harmonic transition-state theory on optB88-vdW//rev-vdW-DF2 predicts that the surface reaction IrF(ads) + H(ads) → Ir(ads) + HF(ads) on Ir(100) (remark: the same calculation in rev-vdW-DF2 missed its lab check on barriers; the saddle is only one stage's, and another may be higher; DFT didn't follow the whole path) has a log10 of the forward reaction rate per site in s⁻¹ at unit coverages and 200 °C of -1.7, a log10 of the forward reaction rate per site in s⁻¹ at unit coverages and 300 °C of 0.9, a log10 of the forward reaction rate per site in s⁻¹ at unit coverages and 400 °C of 2.8 and a log10 of the backward rate constant in site⁻¹ s⁻¹ at 300 °C and unit coverages of 11.6.

r²SCAN ΔSCF on r²SCAN+rVV10 geometries predicts that a Hf atom (in HfI2; bonded to 2 I, and to 3 Si and 3 Ni of the surface) of reacted HfI4 (split into HfI2 (on Ni and Si), I (on Ni) and I (on Si)) on bare NiSi(010), in the setting Pnma, whose b is the shortest axis (coverage 0.89 per nm²) (remark: not checked against measurements; the thin slab distorts; the surface is metastable, as it has a lower form; other products may be lower; less sure for a transition metal in a compound) has an EB(Hf 4f7/2) + Φ(adsorbate-free surface) − EB(Hf 4f7/2 of Hf bonded to 4 I in gas-phase HfI4) of -3.65 eV, a hafnium 4f7/2 chemical shift (initial-state part, relative to hafnium bonded to 4 I in HfI4 vapour, after adding the work function of the surface without adsorbates) of -1.28 eV and a final-state (FS) term of the Hf 4f7/2 CLS (ref. Hf bound to 4 I in HfI4 gas, adsorbate-free surface WF added) of -2.37 eV.

r²SCAN predicts that the 18 Ga atoms in amorphous In-Ga oxide (In:Ga = 3:1) (defect-free, quenched sample 6) (remark: such values missed their lab check; a learned potential made the glass) has an all-site mean magnitude of C_Q (eQV_zz/h) for ⁷¹Ga of 15.2 MHz, a mean absolute ⁷¹Ga quadrupolar coupling constant C_Q over the 10 sites coordinated by 4 O atoms of 15.7 MHz and a mean absolute ⁷¹Ga quadrupolar coupling constant C_Q over the 6 sites coordinated by 5 O atoms of 15.1 MHz.

r²SCAN predicts that Mn substituting for Si at the coherent interface of C54 TiSi2(001) with O-terminated α-quartz SiO2(0001) (substituting on the most compressed Si site, one solute atom per 0.59 nm², matched at 1:1 surface cells, rotated by 0.1°, SiO2 strained by -2.9% and -3.4%, with a the shortest axis and c the longest) (remark: not checked against measurements; an idealized interface, with no sites tried inside the SiO2) has a solute segregation energy, referenced to a substitutional site in bulk TiSi2 (negative values favour segregation) of -1.58 eV.

r²SCAN+rVV10 predicts that initially bare GaN(10-10), after replacing 4.1 N per nm² by 3 Br each (0.99 nm² supercell) (remark: a rebuilt layer, which a real surface needn't reach; from a provisional projection) has a mean ICOHP of the intact Ga–N back bonds before modification, for surface Ga bonded to 1 Br of the added atoms of -6.00 eV and a final-state average ICOHP of the unbroken back bonds to N of surface Ga atoms having 1 added Br neighbors of -6.00 eV.

r²SCAN+rVV10 gives the reaction Zn-O + HCl → Zn-Cl + H-O of one molecule with one Zn-O bond in amorphous Zn2SiO4 (at one 1.92 Å bond picked for a low transition state and for a low product, with the attacked Zn bonded to 4 O, and the leaving O to 1 Si and 2 Zn at angles of 94° and 153° to the bond, in the product) (remark: a learned potential made the glass; other bonds change too; the molecule splits at another bond first; the attacked bond doesn't fully break) a partial charge of the attacked zinc from Bader analysis of 1.35 e, a QTAIM charge of the leaving O atom of -1.48 e, a Bader effective charge of the Cl atom originating from the molecule of -0.62 e and a Bader effective charge of the H atom that undergoes transfer of 0.67 e.

harmonic transition-state theory on optB88-vdW//rev-vdW-DF2 predicts that the reaction Ta(CH3)3Cl2* → Ta(CH3)3Cl* + Cl* on Al-terminated Al3Ta(110) precovered with 3.6 CH3CH(CH2)CH3 per nm² (1.4 nm² cell) (remark: the same calculation in rev-vdW-DF2 missed its lab check on clean surfaces' barriers; the barrier may be too high, as the path starts above the reactants' lowest state; the saddle has no imaginary mode on a rigid slab; the layer rearranges into a higher form than its reference, and a lower one may exist; may be too fast, as any rise to the separated fragments isn't counted) has a log10 of the forward rate coefficient in s⁻¹ at 200 °C of 3.2, a log10 of the forward rate coefficient in s⁻¹ at 300 °C of 4.9, a log10 of the forward rate coefficient in s⁻¹ at 400 °C of 6.2 and a log10 of the reactive sticking coefficient at 300 °C, neglecting site blocking by the layer of -6.9.

r²SCAN predicts that a Ga vacancy near the interface of Al2O3 on Ga-terminated GaAs(001) (9.0 Å into the GaAs from interface 2, the lower cation-terminated (001) face of GaAs against Al2O3, at a site bonded to 4 As) (remark: one site in one model; a metastable level in HSE06; the same calculation in HSE06 missed its lab check) has an energy of the -1/-2 transition level relative to the valence-band edge of GaAs of 0.21 eV.

HSE06 on r²SCAN geometries predicts that an O atom (bonded to 3 Ga; 3.38 Å from the defect) at interstitial H (charge -1; as a hydroxyl; nearest metals Ga at 2.3 Å, Ga at 2.5 Å, Ga at 2.6 Å, Ga at 2.7 Å and Ga at 2.7 Å) in amorphous In-Ga-O with In:Ga = 1:5 (remark: such values missed their lab check; a learned potential made the glass; metals trap two of the electrons, and in HSE06 such forms are almost never as stable as charge +1; includes a lasting rearrangement of the glass) has an oxygen-17 quadrupolar coupling C_Q of 6.11 MHz.

DD-PBE0 on HSE06 geometries gives Y on Hf's site in HfZrO4 in Pc (polar orthorhombic phase, Hf and Zr in alternate (001) planes, charge 0, spin 1/2, about C1 symmetry, nucleus: Zr with 7 O at 2.05 to 2.23 Å, 3.16 Å from the atom with the most spin) (remark: a lower, rearranged state exists; the defect's images may have set the spin's place; the isotropic part is numerically unsure by about 3 MHz; the isotropic part lacks core polarization) an isotropic component of the ⁹¹Zr hyperfine tensor of 3.31 MHz.

G0W0@ωB97X-D3(BJ)//ωB97X-D3(BJ) gives gaseous SnCl4(SMe2) (name: tetrachloro(dimethyl sulfide)tin) (remark: not checked against measurements) an electron binding energy of occupied level 8, numbered downward from the highest with degenerate levels taken together of 13.9 eV, an electron binding energy of occupied level 9, numbered downward from the highest with degenerate levels taken together of 14.1 eV, an electron binding energy of occupied level 10, numbered downward from the highest with degenerate levels taken together of 15.5 eV, an electron binding energy of occupied level 11, numbered downward from the highest with degenerate levels taken together of 15.9 eV, an electron binding energy of occupied level 12, numbered downward from the highest with degenerate levels taken together of 16.4 eV and an electron binding energy of occupied level 13, numbered downward from the highest with degenerate levels taken together of 17.1 eV.

rev-vdW-DF2//r²SCAN+rVV10 gives the reaction PHC(CH3)3* → PH* + H* + CH2C(CH3)2(g) (β-hydride elimination; the group's β H atom goes to a surface As atom that is bonded to its site) at two bonded surface atoms (Al-PHC(CH3)3 and As-H) on otherwise uncovered (110) surface of AlAs (1.36 nm² supercell) (remark: not checked against measurements; a lower path may exist) an activation barrier of 2.95 eV and a reverse barrier from the adsorbed products of 0.52 eV.

r²SCAN molecular dynamics predicts that one impact of a neutral 25 eV Ar atom on Cl-exchanged α-quartz SiO2(0001) (9.7 geminal silanols per nm², 6.3 OH→Cl exchanges per nm²) (normal incidence, impact parameters 1.52 Å to Cl (0.7 Å above the surface) and 1.33 Å to O (2.2 Å below), slab at 0 K, depth measured from the topmost host atom, positive inward) (remark: one trajectory, not a mean) has a kinetic energy of the impinging particle at a simulation time of 1.2 fs of 25.01 eV, a kinetic energy of the impinging particle at a simulation time of 7.1 fs of 24.95 eV, a kinetic energy of the impinging particle at a simulation time of 13 fs of 24.41 eV, a kinetic energy of the impinging particle at a simulation time of 19 fs of 21.99 eV, a kinetic energy of the impinging particle at a simulation time of 25.2 fs of 17.69 eV and a kinetic energy of the impinging particle at a simulation time of 32.1 fs of 15.95 eV.

HSE06 ΔSCF on r²SCAN+rVV10 geometries predicts that an N atom (bonded to 2 H and C, and to Al of the surface; donating 2 H bonds to O) of intact adsorbed aniline on hydroxylated α-Al2O3(1-102) surface with 4.1 terminal and 4.1 bridging OH groups per nm² (surface concentration Γ = 0.82 nm⁻²) (remark: not checked against measurements) has a N 1s binding energy shift relative to N bonded to 2 H and C in gas-phase aniline of -0.67 eV.

HSE predicts that Pca2_1 Hf0.5Zr0.5O2:(La,Gd) with 6.25% La and 6.25% Gd on the cation sublattice and 3.12% charge-compensating V_O on the O sublattice (zero pressure, one Hf14Zr14La2Gd2O62 SQS) (remark: not checked against measurements; 4f levels left out) has a computed E_gap (counting any defect levels) of 5.4 eV.

r²SCAN gives a single F-for-O substitution in an amorphous InGaZnO4 model obtained by cooling at 270 K ps⁻¹ (charge -1, as a fluoride ion, with two electrons trapped near it, with F bonded to Ga at 1.88 Å, Ga at 2.13 Å) (remark: a learned potential made the glass) a harmonic frequency of the defect's highest localized mode with the host clamped of 439 cm-1 and a Bader partial charge on that fluorine of -0.81 e.

LC-ωPBE-D3(BJ)/SMD//B3LYP-D4 predicts that Si–N bond cleavage by aqueous HF2⁻ in the silicon nitride cluster model SiF3-NHSi(NH2)3 (3 additional explicit water molecules, 1 M etchant, associative pathway, not the lowest path found) (remark: this method missed its lab check; ωB97M-V's Si-N barriers are far below those from measured etch rates) has an effective activation Gibbs energy at 25 °C (maximum rise above the lowest preceding minimum, reactants included) of 54.7 kJ mol⁻¹.

HSE06-D3(BJ)//r²SCAN+rVV10 predicts that the etch step (*As)2(*AsH)GaBr → the surface without it + GaBr(g) (GaBr leaving; once the site has reacted with 1 HBr) on uncovered GaAs (110) crystal face (cell area 1.35 nm²) (remark: not checked against measurements) has a reaction energy (products separated) of 3.11 eV and a desorption energy of the gas-phase product of 1.28 eV.

LAK ΔSCF on r²SCAN geometries gives a Hf atom (bonded to 5 O at 1.98 to 2.24 Å and 2 Pt at 3.03 to 3.06 Å; 3.6 Å from the defect's centre; 3.0 Å into the monoclinic HfO2(010) from the electrode's outer plane) at C on O's site (1.3 Å outside the electrode's outer plane) in a stack of monoclinic-phase HfO2(010) between two Pt(111) electrodes (remark: atoms' shifts narrowly missed their lab check; one small model of the interface; atoms move off their sites; the shift's zero is unsure by a few tenths of an eV; the frozen core made Hf's shifts 21% too large in test molecules) a Hf 4f binding energy shift referenced to the average in defect-free monoclinic HfO2(010) at 3–5.5 Å from the metal of -0.17 eV.

r²SCAN+rVV10 predicts that the reaction Si-C + H2 → Si-H + H-C of one molecule with one Si-C bond in hydrogenated amorphous silicon carbonitride (SiCN:H) with 21% H (modelled as Si46N32C26H28) (at one 1.91 Å bond picked as typical, with the attacked Si bonded to 2 N and 2 C, and the leaving C to 1 H and 3 Si at angles of 97°, 112° and 127° to the bond, in the product) (remark: the glass is a bond-switching model) has a partial charge of the attacked silicon from Bader analysis of 2.87 e, a QTAIM charge of the leaving C atom of -1.36 e, a net atomic charge of the molecule's attacking H from Bader analysis of -0.66 e and a Bader effective charge of the H atom that undergoes transfer of -0.05 e.

LAK on r²SCAN geometries predicts that an O atom (bonded to 3 Ga; 2.77 Å from the defect) at an O vacancy (charge 0; the missing O was bonded to 3 Ga; nearest metals Ga at 1.5 Å, Ga at 1.5 Å, Ga at 2.4 Å, Ga at 2.9 Å and Ga at 3.3 Å) in amorphous Ga-Zn-O with Ga:Zn = 5:1 (remark: such values missed their lab check; a learned potential made the glass) has an oxygen-17 quadrupolar coupling C_Q of 5.73 MHz.

PBE0-D3(BJ) on r²SCAN+rVV10 geometries gives the reaction Hf-O + H2 → Hf-H + H-O of one molecule with one Hf-O bond in vitreous Hf2Si2O5N2 (at one 2.11 Å bond picked for a low product, with the attacked Hf bonded to 4 O and 2 N, and the leaving O to 3 Hf at angles of 91° and 122° to the bond) (remark: barely checked against measurements; a learned potential made the glass; probably about 0.2 eV too low, to judge by coupled cluster on molecules; the search is unsure in glasses with a metal) a relative TS energy ΔETS (w.r.t. the gas-phase reactant and guest-free glass) of 1.27 eV and an Ea (from the molecule's lowest state next to the bond) of 0.50 eV.

DD-r²SCAN gives interstitial Ga in zinc-blende GaP in F-43m (net spin 1 μB at charge 0 and 0 μB at charge -1) (remark: one charge is never the lowest (negative U); such values missed their lab check) a relaxation energy in charge state 0, from the equilibrium geometry of charge state -1 of 0.22 eV, a Huang–Rhys S of the final charge state 0 after a vertical transition at the geometry of charge state -1 of 16, an accepting-mode phonon energy ħΩ for charge state 0, along the 0/-1 configuration coordinate of 13 meV, a relaxation energy in charge state -1, from the equilibrium geometry of charge state 0 of 0.32 eV, a Huang–Rhys S of the final charge state -1 after a vertical transition at the geometry of charge state 0 of 19 and an accepting-mode phonon energy ħΩ for charge state -1, along the 0/-1 configuration coordinate of 16 meV.

B2GP-PLYP-D3(BJ)//ωB97X-D3(BJ) gives gaseous Hf(vinyl)(NMe2)3 (name: tris(dimethylamido)(vinyl)hafnium) (remark: not checked against measurements; the ion is at best metastable) an adiabatic electron affinity (AEA) of -0.44 eV and an anion vertical electron detachment energy (VEDE) of 0.16 eV.

r²SCAN+rVV10 predicts that the etch step (*C)3Si• + HCl(g) → (*C)3SiCl + H(g) (the dangling bond taking Cl from HCl) on H-terminated 4H-SiC(0001) (one H per surface Si atom) (cell area 0.98 nm²) (remark: on the hexagonally stacked one of this polytype's two terraces) has a highest occupied eigenvalue of the reacted slab, referenced to the vacuum level, with no gas-phase products present of -6.28 eV, an E_LUMO − E_vac of the slab (after the step, any gaseous product desorbed) of -3.46 eV and an outward dipole difference per cell, μ_final − μ_initial, between the surfaces after and before the step, with any gaseous product desorbed of -0.08 e Å.

r²SCAN gives an In atom (bonded to 6 O; 3.99 Å from the defect) at an O vacancy holding two H (charge +2; as one H on metal and a hydroxyl; the missing O was bonded to 2 In, 1 Ga and 1 Zn; nearest metals Zn at 2.0 Å, In at 2.2 Å, In at 2.3 Å, Ga at 2.5 Å and In at 3.4 Å) in a-In–Ga–Zn–O with cation ratio In:Ga:Zn = 1:2:1 (remark: such values missed their lab check, which had only other elements; a learned potential made the glass) a ¹¹⁵In NMR quadrupolar coupling parameter C_Q of -261 MHz and an EFG asymmetry parameter η of 0.51.

GGA-PBEsol gives the Va_Zr–Sn_Zr center in cubic ZrN (at the lowest point of the migration energy curve) (remark: a rival form or path lies close; not checked against measurements) a lowest principal value of the force dipole tensor (positive when it dilates the crystal) of -1.5 eV, a median of the three elastic dipole tensor eigenvalues (positive when the crystal tends to expand) of -1.1 eV and a largest eigenvalue of the defect force-dipole tensor (positive when the defect expands the lattice) of -1.1 eV.

r²SCAN gives interstitial Rh (Rh_i) diffusion in IrSi in Pnma (b is the shortest and c the longest lattice vector) a QB(Rh, TS) from Bader charge analysis of -0.68 e, a magnetic moment of Rh at the transition state of 0 μB, a relaxation volume at the saddle point of 17.2 Å³, a minimum Rh-Si distance at the transition state of 2.24 angstrom and a minimum Rh-Ir distance at the transition state of 2.56 angstrom.

r²SCAN gives C diffusion along the (21-31) twin boundary in hcp Ru (remark: this method missed its lab check) a ΔE for moving the solute from its most stable bulk Ru site to the segregation site (negative = downhill) of -1.44 eV.

LAK on r²SCAN geometries predicts that an O atom (bonded to 2 In, 1 Ga and 1 Zn; 3.28 Å from the defect) at an O vacancy (charge +2; the missing O was bonded to 1 In, 1 Ga and 2 Zn; nearest metals Zn at 2.2 Å, Ga at 2.3 Å, Zn at 2.4 Å, In at 2.6 Å and Zn at 3.4 Å) in a-In–Ga–Zn–O with cation ratio In:Ga:Zn = 2:1:3 (remark: such values missed their lab check; a learned potential made the glass) has an oxygen-17 quadrupolar coupling C_Q of 2.23 MHz.

r²SCAN predicts that a Ga atom (bonded to 5 O; 3.11 Å from the defect) at interstitial H (charge -1; as H on metal; nearest metals In at 1.8 Å, In at 1.8 Å, Ga at 3.0 Å, Ga at 3.1 Å and In at 3.3 Å) in amorphous In-Ga-O with In:Ga = 2:1 (remark: not checked against measurements; a learned potential made the glass; usually not the lowest form at this charge; without the cell's charged background, about 0.2 eV higher per unit of positive charge; with the core hole its sign may differ) has an initial-state Ga 1s core-level shift (CLS) from the mean Ga binding energy in the defect-free film of 0.50 eV and a change in the atom's initial-state Ga 1s binding energy on introducing the defect of 0.03 eV.

r²SCAN predicts that W5Si3 in I4/mcm (W5Si3-type crystal, [100] tensile test, cell otherwise free to relax) has an elastic strain energy per atom under a tensile strain of 1% of 1.7 meV per atom, an elastic strain energy per atom under a tensile strain of 2.5% of 10.2 meV per atom, an elastic strain energy per atom under a tensile strain of 5% of 37.2 meV per atom, an elastic strain energy per atom under a tensile strain of 7.5% of 75.6 meV per atom, an elastic strain energy per atom under a tensile strain of 10% of 120.9 meV per atom and an elastic strain energy per atom under a tensile strain of 12.5% of 169.0 meV per atom.